Computed values

According to DFT-PBEsol, cobalt (P63/mmc) (under a constant hydrostatic pressure of 4 GPa, in shear on (0001) along [1-100], other stresses relaxed, stress and strain counted from the hydrostatic state) has an enthalpy change on shearing to 14% strain at constant pressure of 51.3 meV atom⁻¹. According to DFT-r2SCAN, tungsten carbide (P-6m2) (WC-type structure, under a constant hydrostatic tension of 2 GPa, in tension along [0001], other stresses relaxed, stress and strain counted from the hydrostatic state) (remark: past the first instability in r2SCAN) has an enthalpy per atom at 27.5% tensile strain relative to zero strain of 1316.5 meV atom⁻¹, an enthalpy per atom at 30% tensile strain relative to zero strain of 1481.8 meV atom⁻¹, an enthalpy per atom at 32.5% tensile strain relative to zero strain of 1644.4 meV atom⁻¹ and an enthalpy per atom at 35% tensile strain relative to zero strain of 1801.9 meV atom⁻¹. At the DFT-r2SCAN level, tantalum trialuminide (I4/mmm) (D022 structure, under a constant hydrostatic pressure of 8 GPa, in shear on (001) along [010], other stresses relaxed, stress and strain counted from the hydrostatic state) (remark: past the first instability in r2SCAN) shows an enthalpy change on shearing to 24.5% strain at constant pressure of 306.6 meV atom⁻¹, an enthalpy change on shearing to 28% strain at constant pressure of 376.8 meV atom⁻¹ and an enthalpy change on shearing to 31.5% strain at constant pressure of 444.3 meV atom⁻¹.